Computed values

| Formula | Symmetry | System | Functional | Remark | Result |
|---|---|---|---|---|---|
| SiC | P6<sub>3</sub>mc, No. 186 | boron replacing carbon at the silicon-core 90° Shockley partial basal dislocation, 4H polytype, Burgers vector 1/3⟨1-100⟩, line along ⟨11-20⟩, glide plane (0001), core structure: glide set, with the single-period reconstruction, one defect per 12.3 Å of line | r2SCAN | this method missed its lab check in Si | binding energy to the dislocation (positive if they attract, charge -1) 0.94 eV; binding energy to the dislocation (positive if they attract, charge +1) 2.97 eV; binding energy to the dislocation (positive if they attract, charge 0) 1.80 eV |
| polar o-HfO<sub>2</sub> co-doped on the cation sublattice with Lu (6.25%) and Ta (6.25%) | - | unstressed, one Hf<sub>28</sub>Lu<sub>2</sub>Ta<sub>2</sub>O<sub>64</sub> SQS, uniform polarization inversion, SA-type oxygen displacement across the cation planes, Pbcm structure on the path | r2SCAN | the same calculation in r2SCAN+rVV10 missed its lab check; real films switch at far lower fields | intrinsic coercive field from the path's steepest slope (forward) 18.6 MV/cm; intrinsic coercive field from the path's steepest slope (backward) 18.7 MV/cm |
| indium gallium oxide (amorphous, 1 In per 5 Ga) | - | Ga atom (neighbours O at 1.87, 1.88, 1.91, 1.91 and 2.09 Å; nearest metal Ga at 2.86 Å; 4.74 Å from the defect) at an O vacancy holding one H (charge 0; as H on metal; the missing O was bonded to 3 Ga; nearest metals Ga at 1.9 Å, Ga at 1.9 Å, Ga at 2.0 Å, Ga at 3.1 Å and Ga at 3.6 Å) | HSE06 on r²SCAN geometries | not checked against measurements; a learned potential made the glass; this method's Ga and In couplings were 30 to 70% too small in two measured radicals; the isotropic part lacks core polarization; this form is never the stable one in HSE06 | isotropic ⁶⁹Ga hyperfine coupling 73.3 MHz; principal ⁶⁹Ga hyperfine value (smallest in size) 71.9 MHz; principal ⁶⁹Ga hyperfine value (middle in size) 72.6 MHz; principal ⁶⁹Ga hyperfine value (largest in size) 75.5 MHz |
| O-terminated TiN(111) with 1 ML O on the sites of the next N layer and H on 1/3 of the O atoms | - | bis(ethylcyclopentadienyl)ruthenium adsorbed on a full inhibitor layer of trimethoxy(propyl)silane (bound by Si(nPr)(OMe)3 + H* → SiC5H13O2* + CH4O; 1.8 per nm²), 1.62 nm² slab cell, gas phase at 10 Pa | transition-state theory on r²SCAN+rVV10 | not checked against measurements; with estimated vibrations | log10 of the equilibrium fractional coverage by the intact molecule, ignoring reactions (250 °C) -7.1 |
| Hf<sub>0.5</sub>Zr<sub>0.5</sub>O<sub>2</sub>:(Nb,N) in the polar Pca2₁ phase, 6.25% cation-site Nb and 3.12% anion-site N | - | stress-free, one Hf<sub>15</sub>Zr<sub>15</sub>Nb<sub>2</sub>O<sub>62</sub>N<sub>2</sub> SQS, monodomain, 1 = long axis, 3 = polarization direction with fluorite as the nonpolar reference | PBEsol | not checked against measurements | elastic constant C44 85 GPa; elastic constant C55 86 GPa; elastic constant C66 124 GPa |
| beta-Si3N4 | P63/m | vacancy of N next to a vacancy of Si, on the N site with 3 Si neighbours at a mean 1.73 Å, net spin 2 μB at charge +1 and 1 μB at charge 0 | HISS + one-dimensional multiphonon theory with HSE06 coupling | the carrier changes its orbital on the way; from an extrapolated curve; such values missed their lab check badly, and real capture can be far faster | direct multiphonon capture cross-section at 300 K (hole capture at charge 0) 2.9e-15 cm² |
| gaseous SnH2(PMe3) | - | name: dihydrido(trimethylphosphine)tin | ωB97M-V//ωB97X-D3(BJ) | - | Sn 5p share of the extra electron's orbital in the fragmented anion 99 %; root-mean-square radius of the extra electron's orbital in the fragmented anion 2.2 Å |
| reaction C2* → 2 C* on Mo(110) precovered with 10.7 O per nm² | - | 1.12 nm² of surface per periodic cell | RPBE//rev-vdW-DF2 | the layer rearranges into a higher form than its reference, and a lower one may exist; the layer has a lower arrangement that the search missed | activation barrier from the adsorbed reactant 0.83 eV |